Calculations on tetragonal Cs4Sr4AsPBi2 in I4mm with MACE-MPA-0 (machine-learned potential) yield a polycrystalline shear modulus in the Voigt-Reuss-Hill approximation of 7.99 GPa, an E_VRH of 20.66 GPa, a maximum zone-centre phonon frequency ω_max of the modelled cell of 174.7 cm⁻¹, a ν_H of 0.292, a polycrystalline longitudinal sound velocity of 2.502 km s⁻¹ and a shear sound speed (polycrystalline) of 1.356 km s⁻¹. Calculations on tetragonal InBiO2S in P4mm with SevenNet-l3i5 (machine-learned potential) yield a polycrystalline shear modulus in the Voigt-Reuss-Hill approximation of 22.70 GPa, an E_VRH of 62.24 GPa, an elastic stiffness coefficient c11 of 135.2 GPa, an elastic stiffness coefficient c12 of 82.17 GPa, an elastic stiffness coefficient c13 of 45.54 GPa and an elastic stiffness coefficient c33 of 116.6 GPa. Calculations on orthorhombic Ga3AlZn4La2 in C222 with GGA-PBEsol yield a polycrystalline shear modulus in the Voigt-Reuss-Hill approximation of 47.40 GPa, an E_VRH of 119.0 GPa, a ν_H of 0.256, a polycrystalline longitudinal sound velocity of 4.619 km s⁻¹, a shear sound speed (polycrystalline) of 2.647 km s⁻¹ and an elastic Debye temperature θ_D of 327.9 K. With MACE-MPA-0 (machine-learned potential), we obtain for CsKIn2O2 in Cm a polycrystalline shear modulus in the Voigt-Reuss-Hill approximation of 7.82 GPa, an E_VRH of 19.83 GPa, a ν_H of 0.268, a polycrystalline longitudinal sound velocity of 2.383 km s⁻¹, a shear sound speed (polycrystalline) of 1.341 km s⁻¹ and an elastic Debye temperature θ_D of 147.0 K. Calculations on rhombohedral As4Se3 in R-3m with rVV10 yield a polycrystalline shear modulus in the Voigt-Reuss-Hill approximation of 25.04 GPa, an E_VRH of 63.04 GPa, an elastic stiffness coefficient c11 of 103.9 GPa, an elastic stiffness coefficient c12 of 33.50 GPa, an elastic stiffness coefficient c13 of 27.91 GPa and an elastic stiffness coefficient c33 of 43.78 GPa. Calculations on SrMgC2O6 in R-3 with MACE-MPA-0 (machine-learned potential) yield a polycrystalline shear modulus in the Voigt-Reuss-Hill approximation of 33.89 GPa, an E_VRH of 88.74 GPa, an elastic stiffness coefficient c11 of 172.1 GPa, an elastic stiffness coefficient c12 of 63.25 GPa, an elastic stiffness coefficient c13 of 48.63 GPa and an elastic stiffness coefficient c33 of 83.84 GPa. Calculations on monoclinic Au3Pd5Pt4 in Cm with EAM (force field) yield a polycrystalline shear modulus in the Voigt-Reuss-Hill approximation of 47.15 GPa, an E_VRH of 131.7 GPa, a maximum zone-centre phonon frequency ω_max of the modelled cell of 199.2 cm⁻¹, a mixing energy relative to PtPd2 and PtAu2 in the P-3m1 structure of -10.75 meV/atom, a ν_H of 0.397 and a polycrystalline longitudinal sound velocity of 3.997 km s⁻¹. With Stillinger-Weber (force field), we obtain for monoclinic Zn3CdS2Se2 in Pm a polycrystalline shear modulus in the Voigt-Reuss-Hill approximation of 33.61 GPa, an E_VRH of 87.33 GPa, a ν_H of 0.299, a polycrystalline longitudinal sound velocity of 4.899 km s⁻¹, a shear sound speed (polycrystalline) of 2.622 km s⁻¹ and an elastic Debye temperature θ_D of 308.7 K. With MACE-MPA-0 (machine-learned potential), we obtain for Mg2LiAlSe4 in Cm a polycrystalline shear modulus in the Voigt-Reuss-Hill approximation of 16.63 GPa, an E_VRH of 43.70 GPa, a ν_H of 0.314, a polycrystalline longitudinal sound velocity of 4.351 km s⁻¹, a shear sound speed (polycrystalline) of 2.265 km s⁻¹ and an elastic Debye temperature θ_D of 256.3 K. With PET-OMat-S (machine-learned potential), we obtain for Nb5VCN5 in P3m1 a polycrystalline shear modulus in the Voigt-Reuss-Hill approximation of 194.5 GPa, an E_VRH of 480.7 GPa, an elastic stiffness coefficient c11 of 546.6 GPa, an elastic stiffness coefficient c12 of 166.1 GPa, an elastic stiffness coefficient c13 of 151.7 GPa and an elastic stiffness coefficient c33 of 714.4 GPa. Calculations on monoclinic Hg3SSeTe in Cm with Stillinger-Weber (force field) yield a polycrystalline shear modulus in the Voigt-Reuss-Hill approximation of 17.90 GPa, an E_VRH of 48.18 GPa, a ν_H of 0.346, a polycrystalline longitudinal sound velocity of 3.065 km s⁻¹, a shear sound speed (polycrystalline) of 1.487 km s⁻¹ and an elastic Debye temperature θ_D of 162.4 K. Calculations on tetragonal Au2RuOs3Sc6 in I4mm with PET-OMAD-S (machine-learned potential) yield a polycrystalline shear modulus in the Voigt-Reuss-Hill approximation of 58.87 GPa, an E_VRH of 154.8 GPa, a maximum zone-centre phonon frequency ω_max of the modelled cell of 317.7 cm⁻¹, a mixing energy relative to Sc3Ru2Au and Sc3Os2Au in the P4/mmm structure of 0.775 meV/atom, a ν_H of 0.314 and a polycrystalline longitudinal sound velocity of 4.451 km s⁻¹. With PET-OMat-S (machine-learned potential), we obtain for tetragonal HgRhZr2 in P4/mmm (remark: doubtful: the cell is unstable against strain in DFT) a polycrystalline shear modulus in the Voigt-Reuss-Hill approximation of 23.24 GPa, an E_VRH of 65.23 GPa, an elastic stiffness coefficient c11 of 127.7 GPa, an elastic stiffness coefficient c12 of 116.5 GPa, an elastic stiffness coefficient c13 of 95.19 GPa and an elastic stiffness coefficient c33 of 145.4 GPa. Calculations on L12 Ni3Ti in Pm-3m with GGA-PBEsol yield a polycrystalline shear modulus in the Voigt-Reuss-Hill approximation of 107.1 GPa, an E_VRH of 275.2 GPa, an elastic stiffness coefficient c11 of 318.4 GPa, an elastic stiffness coefficient c12 of 161.5 GPa, an elastic stiffness coefficient c44 of 131.8 GPa and a ν_H of 0.285. Calculations on monoclinic LiSeAsS in Pm with r²SCAN yield a polycrystalline shear modulus in the Voigt-Reuss-Hill approximation of 20.73 GPa, an E_VRH of 51.06 GPa, a ν_H of 0.232, a polycrystalline longitudinal sound velocity of 3.932 km s⁻¹ and a shear sound speed (polycrystalline) of 2.324 km s⁻¹. With optB88-vdW, we obtain for cubic Zn2TlKF6 in Fm-3m a polycrystalline shear modulus in the Voigt-Reuss-Hill approximation of 36.33 GPa, an E_VRH of 94.27 GPa, a maximum zone-centre phonon frequency ω_max of the modelled cell of 478.6 cm⁻¹, a mixing energy relative to KZnF3 and TlZnF3 in the Pm-3m structure of 1.468 meV/atom, a ν_H of 0.297 and a polycrystalline longitudinal sound velocity of 4.684 km s⁻¹.